| compound | space group | system | theory | remark | direct multiphonon capture cross-section at 300 K (electron capture at charge -2) [cm²] |
|---|---|---|---|---|---|
| monoclinic HfO2 | P21/c | vacancy of Hf next to a vacancy of O, on the O site with 3 Hf neighbours at a mean 2.08 Å, net spin 0 μB at charge -2 and 1 μB at charge -3, in a metastable form at charge -2 | r²SCAN + one-dimensional multiphonon theory with HSE06 coupling | such values missed their lab check badly, and real capture can be far faster | 2.4e-20 |